Calculated properties

We ran HSE06-D3(BJ) on the band of the bend of OH bonded to Si (mixed with the motion of the slab's own bonds; Si-O stretch of OH bonded to Si; 2 modes per cell) at the reacting site before the step O-HfCl3* + H2O2 → O-HfCl2(OOH)* + HCl (earlier: HfCl4 binds at O-H and loses Cl as HCl) on alpha-cristobalite SiO2 (101) surface carrying 4.9 × 10¹⁴ single silanols/cm² (lateral cell size 1.6 nm²) (remark: such values missed their lab check in r2SCAN+rVV10; less sure, as it couples to atoms that were held) and found that its harmonic freq. (intensity-weighted avg.) is 866 cm⁻¹.